Simulation summary

| crystal | space group | functional | remark | highest optical phonon frequency at Γ [cm^-1] |
|---|---|---|---|---|
| cubic perovskite RbPbF<sub>3</sub> | - | r2SCAN | has imaginary modes; without LO-TO splitting | 183 |
| HfFeIrAl | #216 | r2SCAN | without LO-TO splitting | 297 |